First-principles data

Q: What does DD-r2SCAN give for P_O in monoclinic hafnium oxide [P2_1/c] (on O bonded to 4 Hf at 2.20 Å on average, magnetization 0 μB per cell at charge +5 and 1 μB per cell at charge +4, not the lowest-energy form at charge +5) (remark: it has rearranged away from the named sites; one charge is never the lowest (negative U); an unsure charge correction; the host also self-traps holes; such values missed their lab check)?
A: The photon energy of vertical emission on hole capture at charge +4, if radiative is 0.42 eV and the vertical hole photoionization energy of the defect in charge state +5 is 5.08 eV.